DFT results

When a neutral Ar interstitial in CaPt3B [P-31m] (30-atom cell, from the pure elements) is calculated with r2SCAN (remark: doubtful), the formation enthalpy is 6.9 eV.